Within r2SCAN, a helium interstitial (He_i) in Mo3Si4 in I4/mmm is found to have a single-atom helium binding energy in the host of -5.17 eV, an excess volume of the cell with one added He atom over the pristine cell of 6.5 Å^3 and a Δμ_tot of the cell upon incorporation of a single He atom of 0.00 Bohr magnetons.